First-principles data

With PBE0-D3(BJ)/SMD//B3LYP-D4, we obtain for NH3-assisted aqueous H2O2 oxidation of Si-H in the Si(SiH3)2F-H model cluster of silicon (3 more explicit waters, c(etchant) = 1 mol/L, etchant preassembled, oxidation in multiple steps) (remark: this method missed its lab check; no saddle was found, so a constrained structure stands in for it) a G(TS1) − G(separated reactants) for Si–O bond formation with H transfer at 25 °C of 36.7 kJ mol⁻¹.